| compound | symmetry | case | theory | remark | result |
|---|---|---|---|---|---|
| Ru | P63/mmc | (20-21) surface, unreconstructed, terrace ending in a close pair of planes, vicinal to (10-11), second lowest-energy edge termination in PBEsol, whose least coordinated atom is Ru with 6 neighbours | r2SCAN+rVV10 on rescaled PBEsol geometries | not checked against measurements; run without spin, though a magnetic state lies lower | E_surf 3.97 J/m2 |
| Sc3Cu4Si4 | Immm | r2SCAN structure, axes a < b < c | PBEsol | - | mean Fermi velocity vF 5.43 ×10⁵ m/s |
| isolated ZrO2(111) slab of 5 cation planes built from the cubic P-43m phase | - | after replacement of 2 O with 2 NH per 45 Å² on each of the two surfaces | r2SCAN+rVV10 | not checked against measurements; the film left that phase as it relaxed, and what it became depends on the search; sensitive to the arrangement of H; the k-mesh can miss a band edge | ionisation potential averaged over the two faces 5.52 eV; electron affinity referenced to the mean vacuum level of the two surfaces 2.04 eV; computed VBM–CBM gap (counting any surface states) 3.48 eV |
| clean a-InGaZnO4 | - | etch step CH3F(g) → CH3 (on 1 O) + F (on 1 In and 1 Zn) (CH3F breaking its C-F bond), 1.16 nm^2 surface supercell | r2SCAN+rVV10 | not checked against measurements; one patch of a glass that a learned potential made | E_ads before reaction (negative = bound) -0.83 eV; reaction energy from the separated reactants to the product -0.55 eV |